Computed values

Task: estimate the DFT-r2SCAN result for Li2PRb (space group R-3m).
Answer: electron effective mass m* 0.27 mₑ

Task: estimate the DFT-PBEsol result for CuGa2LiSe4 (space group I-42m).
Answer: electron effective mass m* 0.10 mₑ